Calculated properties

Q: What does r2SCAN+rVV10 on rescaled rev-vdW-DF2 geometries give for O diffusion into the Si-terminated TaSi2(10-12) surface (1.0 O/nm², most stable surface site → most stable subsurface site within the top 2.15 Å) (remark: not checked against measurements; a lower route may have been missed)?
A: The effective barrier for the overall process, ZPE not included is 3.35 eV.

Q: What does r2SCAN+rVV10 give for the etch step *WCl3 + *Cl → WCl4(g) (the W is an adatom, and takes Cl from the terrace) on W(110) with 5.3 Cl per nm² on its terrace (1.13 nm² cell) (remark: not checked against measurements; the open-shell product is less sure)?
A: The overall barrier height with desorption, max(Ej − Ei) for state j after state i is 5.26 eV.

Task: estimate the RPBE//r2SCAN+rVV10 result for the etch step *RhF2 + *F → RhF3(g) (the Rh is an adatom, and takes F from the terrace) on Rh(111) with 4.0×10¹⁴ F/cm² on its terrace (simulation cell with a 0.99 nm² cross-section parallel to the surface) (remark: not checked against measurements; its electronic state is in doubt; r2SCAN+rVV10's magnetism here may be an artefact; the open-shell product is less sure).
Answer: overall barrier height with desorption, max(Ej − Ei) for state j after state i 2.19 eV

Task: estimate the rev-vdW-DF2 result for migration of atomic oxygen into the Al-terminated (001) face of θ-phase CuAl2 (most weakly bound O adatom at a coverage of 9.6 atoms/nm² (7 per cell), the rest remaining adsorbed, from its most stable surface site to its most stable subsurface site within 2.15 Å of the surface) (remark: not checked against measurements; the layer reconstructs the surface, and other reconstructions may be lower; a whole plane shifted sideways, so it may depend on the slab's size).
Answer: effective barrier for the overall process, ZPE not included 0.81 eV, ZPE-corrected barrier minus uncorrected barrier -0.03 eV and kinetic prefactor (300 °C) 7.2e+12 s⁻¹

Q: What does RPBE//r2SCAN+rVV10 give for the etch step *ReF3 + *F → ReF4(g) (the Re is an adatom, and takes F from the terrace) on Re(0001) with 3.8×10¹⁴ F/cm² on its terrace (simulation cell with a 1.05 nm² cross-section parallel to the surface) (remark: not checked against measurements; a structure isn't fully relaxed; the open-shell product is less sure; the path was followed in a higher electronic state)?
A: The overall barrier height with desorption, max(Ej − Ei) for state j after state i is 2.60 eV.

Task: estimate the rev-vdW-DF2 result for penetration of atomic nitrogen into the silicon-terminated (111) surface of C54-phase TiSi2 (axes a < b < c, 1.5 N atoms/nm², from its most stable site on the surface to that up to 2.15 Å deep) (remark: not checked against measurements; the clean surface is partly reconstructed).
Answer: effective barrier for the overall process, ZPE not included 1.19 eV, ZPE-corrected barrier minus uncorrected barrier -0.03 eV and kinetic prefactor (300 °C) 7.5e+12 s⁻¹

Q: What does rev-vdW-DF2//r2SCAN+rVV10 give for the etch step *PtF2 + *F → PtF3(g) (the Pt is an adatom, and takes F from the terrace) on Pt(111) with 0.9×10¹⁴ F/cm² on its terrace (simulation cell with a 1.07 nm² cross-section parallel to the surface) (remark: not checked against measurements; its electronic state is in doubt; the open-shell product is less sure)?
A: The overall barrier height with desorption, max(Ej − Ei) for state j after state i is 3.40 eV.

Q: What does rev-vdW-DF2//r2SCAN+rVV10 give for the ligand transfer F* + GeCl4 → Cl* + GeFCl3, which hands Cl to a top Ga atom (originally bonded to 3 F and 2 O) on fluorinated β-Ga2O3 (010) surface with an F coverage of 11.6 nm⁻² (simulation cell with a 1.37 nm² cross-section parallel to the surface) (remark: r2SCAN+rVV10 missed its lab check on barriers; the ligand ends on another atom; the surface is metastable, as it has a lower form)?
A: The overall barrier height with desorption, max(Ej − Ei) for state j after state i is 0.47 eV.

Task: estimate the rev-vdW-DF2 result for out-diffusion of hydrogen at the (111) face of copper (least tightly bound of 8 adsorbed H per cell (15.8 per nm²), returning to its most stable surface site from its most stable site up to 2.15 Å below, with the others kept on the surface) (remark: not checked against measurements; metastable, as a structure with another adatom moved lies lower).
Answer: effective barrier for the overall process, ZPE not included 0.11 eV, ZPE-corrected barrier minus uncorrected barrier 0.05 eV and kinetic prefactor (300 °C) 7.5e+12 s⁻¹

Q: What does BEEF-vdW on rescaled rev-vdW-DF2 geometries give for H penetration into NiAl(110) (Al/Ni termination) (hydrogen at 1.4 atoms per nm², moving from its lowest energy minimum at depths up to 2.15 Å to its lowest at depths of 2.15 to 4.3 Å) (remark: not checked against measurements)?
A: The effective barrier for the overall process, ZPE not included is 0.56 eV.

Q: What does BEEF-vdW on rescaled rev-vdW-DF2 geometries give for outward diffusion of N at the Si-terminated MnP-type RhSi(011) surface (axes b < a < c, 1.3 N atoms/nm², from its most stable site 2.15 to 4.3 Å deep to that up to 2.15 Å deep) (remark: not checked against measurements; a whole plane shifted sideways, so it may depend on the slab's size)?
A: The effective barrier for the overall process, ZPE not included is 1.02 eV.

Q: What does rev-vdW-DF2//r2SCAN+rVV10 give for the etch step *YF2 + *O + HF(g) + H2O(g) → *YF2-F + *O-H + H2O(g) (HF splitting its H-F bond over YF2 and O, with H2O as the proton's relay) on fluorinated bixbyite Y2O3(111), with 3.1 bridging F per nm² (simulation cell with a 1.94 nm² cross-section parallel to the surface) (remark: not checked against measurements; no saddle was found; the barrier from the intact adsorbed state is unknown)?
A: The overall barrier height with desorption, max(Ej − Ei) for state j after state i is 1.00 eV.